Within HSE06@PBE, ordered H3In0.5Ga0.5NF3 [Cm] is found to have a calculated band gap of 6.8 eV.
Ba2UNiO6 [Fm-3m] was studied in HSE, where its calculated band gap equals 3.1 eV.
fluorobenzoic acid [P2_1] was studied in rVV10, where its calculated band gap equals 2.2 eV.
Within GGA-PBEsol, FeHfF6 [R-3] is found to have a calculated band gap of 0.0 eV.
beta-quartz-type aluminum phosphate was studied in WC, where its calculated band gap equals 5.7 eV. When AlPO4 (phase not stated) is measured, the optical gap is 8.1 eV.
IrCuAl2 [Cmme] (at 3 GPa) was studied in HSE12s+SOC, where its calculated band gap equals 0.0 eV.
C6H28N6S6Si2 [P-1] was studied in GGA-PBEsol, where its calculated band gap equals 3.2 eV.
AsF4 [P1] was studied in CAM-B3LYP, where its calculated band gap equals 9.7 eV.
ordered Rb0.5K0.5CO [Cmcm] (+3% uniaxial strain along [010]) was studied in PBEsol+D3(BJ), where its calculated band gap equals 2.0 eV.
Within BLYP, RuCuCo2Al4 [I4/mmm] is found to have a calculated band gap of 0.0 eV.
Cd4SSe2Te [P4/mmm] (at 1.5 GPa) was studied in HSE, where its calculated band gap equals 0.0 eV.
MgScCuZn [P4/nmm] was studied in GGA-PBEsol, where its calculated band gap equals 0.0 eV.
CrMoN2 [Cm] was studied in HSE, where its calculated band gap equals 0.0 eV.
Ni5Al [Pmmn] was studied in HSE, where its calculated band gap equals 0.0 eV.
Within PBEsol+SOC, VFeCoPd [Pmmm] (remark: doubtful) is found to have a calculated band gap of 0.0 eV.
C2H6Hg2O6S2 [C2/c] (at 6 GPa) was studied in HSE06+D3, where its calculated band gap equals 4.2 eV.
Sr2Se3 [P-1] was studied in rMS-RPBEl, where its calculated band gap equals 1.5 eV.
HfMn2Cu3 [P4/mmm] was studied in HSE03 (remark: doubtful: it relaxed to a cell whose proportions differ from the given one's by over 8%), where its calculated band gap equals 0.0 eV.
Within PBEsol+D3(BJ), C8H12N4 [P-1] (at 1 GPa) is found to have a calculated band gap of 2.8 eV.
Within LDA, TaWSi [P-62m] is found to have a calculated band gap of 0.0 eV.
Within r²SCAN+D3(BJ), C6H8N2O2 [P2_1/c] (+1.2% biaxial strain in the (001) plane) is found to have a calculated band gap of 2.4 eV.
C4H7I2NTe2 [Cc] (+3.6% uniaxial strain along [001]) was studied in LDA, where its calculated band gap equals 1.7 eV.
Within HSE, ordered Mg0.25Hg0.25Zn0.5O [I-42m] is found to have a calculated band gap of 1.8 eV.
CuWS4 [P2/c] (at 4 GPa) was studied in HISS+SOC, where its calculated band gap equals 0.0 eV.
HfCoSi [Pnma] (+2% biaxial strain in the (010) plane, other dimensions held) was studied in GGA-PBEsol, where its calculated band gap equals 0.0 eV.
Within rMS-RPBEl, Mg5In [Amm2] is found to have a calculated band gap of 0.0 eV.
Within HSE, Ba3CdO4 [Cmmm] is found to have a calculated band gap of 3.0 eV.
platinum silicide [Pmmn] was studied in LDA, where its calculated band gap equals 0.0 eV. In experiments on PtSi (B31, Pnma), the band gap is 0 eV (a metal, no gap).
Pt3NiS8 [R-3m] (+2.4% biaxial strain in the (10-10) plane) was studied in OFR2, where its calculated band gap equals 0.4 eV.
yttrium titanium tantalate [P-31c] was studied in HSE, where its calculated band gap equals 5.0 eV.
A sheet of ZrSiTe (+1% uniaxial strain along a shortest lattice vector) was studied in HSE03, where its calculated band gap equals 0.0 eV.
Within evGW0@r²SCAN, calcium disulfide [C2/c] is found to have a calculated band gap of 3.2 eV.